Computed values

orthorhombic Pd10LaCa in Pmmm / r2SCAN / permittivity at 633 nm (ε1) -7.1 / permittivity at 633 nm (ε2) 21
monoclinic C6H14F4HfN2O2 in C2/c / r²SCAN+rVV10 / hole mass (at 2° from the normal to the ab plane) 7.2 m_e / hole mass (along b) 20 m_e / hole mass (at 2° from a) 33 m_e
rhombohedral rubidium hexafluorobromate in R-3 / r2SCAN / hole mass (in the ab plane) 18 m_e / hole mass (along c) 7.9 m_e
tetragonal AuAg3Sr in I4mm / r2SCAN / permittivity at 633 nm (ε1) -8.0 / permittivity at 633 nm (ε2) 14
Cu2TiSn in Pmmn / r2SCAN / mean Bader charge (Cu) -0.44 e / mean Bader charge (Ti) 1.33 e / mean Bader charge (Sn) -0.44 e
tetragonal Co2EuP2 in I4/mmm / r2SCAN / resistivity times mean free path along worst axis 17.6 ×10⁻¹⁶ Ω m² / spin polarisation of current 4 %
orthorhombic AlZnPt2Sr2 in Ibam / r2SCAN / resistivity times mean free path along worst axis 72.2 ×10⁻¹⁶ Ω m²
AcAsSe in P4/nmm / r²SCAN+rVV10 / nearest neighbours (As–As) 2.96 Å / nearest neighbours (Ac–Se) 3.09 Å
YbReO3 in Pnma / r2SCAN / energy above hull 207 meV/atom / cohesive energy 5.93 eV/atom / density 11.58 g/cm³ / formation energy with spin-orbit coupling -2.305 eV/atom
monoclinic PdTa2Se4S2 in C2/m / r²SCAN+rVV10 / shear modulus 22.4 GPa / Young's modulus 56.8 GPa / Poisson ratio 0.27 / density 7.26 g/cm³ / hydrostatic bulk modulus 31.0 GPa / universal anisotropy index 4.3
monoclinic YbSrI4 in P2/m / HSE06 / calculated least direct gap 3.07 eV / calculated band gap with spin-orbit coupling 2.44 eV / calculated least direct gap with spin-orbit coupling 2.45 eV
orthorhombic Zn6Mg6Y in Immm / r2SCAN / volume 18.2 Å³/atom